Simulation summary

BaBi2O4 [No. 166]
functional: r2SCAN+rVV10
formation energy: -1.78 eV/atom

Ba2Sr6RhPd [No. 225]
functional: r²SCAN
formation energy: -0.21 eV/atom

Sc3SbO7 [No. 63]
functional: r²SCAN
formation energy: -3.10 eV/atom

LaScNpO6 [No. 163]
functional: r2SCAN+U
formation energy: -3.49 eV/atom

Zn2NiF6 [No. 12]
functional: r2SCAN+U
formation energy: -2.40 eV/atom

Sc2Nb3Si4 [Pnma]
functional: r²SCAN
formation energy: -0.87 eV/atom

CaMg4In5 [No. 123]
functional: r²SCAN
formation energy: -0.21 eV/atom

Na2SrZnSb2 [No. 26]
functional: r2SCAN+rVV10
formation energy: -0.72 eV/atom